DFT results

When Ba1 P2 Pd2 (P4/mmm, #123) (lattice parameters set to CaPd$_{2}$P$_{2}$ values) is calculated with DFT-PBEsol, the phonon-limited basal-plane resistivity at 300 K is 35.05 μΩ·cm, the phonon-induced electrical resistivity in the c direction at 300 K is 30.43 μΩ·cm, the λ$_{ep}$ is 1.075 and the 300 K electron mean free path is 10.51 nm.

We ran r²SCAN+rVV10 on Ca5 O1 Sb2 Te1 (P4/mmm, #123) and found that its hole eff. mass (directional harmonic avg.) is 0.248 m_0.

We ran r²SCAN+rVV10 on 2H-vanadium(IV) telluride (P6$_{3}$/mmc, #194) and found that its unit-cell parameter a is 3.607 angstrom, its c-axis lattice parameter is 13.93 angstrom, its mass per unit volume is 6.479 g/cm^3 and its mean nearest-neighbour distance is 2.709 angstrom.

When As1 In3 P2 (P$\bar{3}$m1, #164) (uniaxial [0001] strain of -1%) is calculated with DFT (r2SCAN), the unit-cell parameter a is 3.932 angstrom, the c-axis lattice parameter is 9.585 angstrom, the mass per unit volume is 6.228 g/cm^3, the mean nearest-neighbour distance is 2.756 angstrom, the d$_{min}$(P–first shell) is 2.735 angstrom and the longest P–neighbour distance in the first coordination sphere is 2.762 angstrom.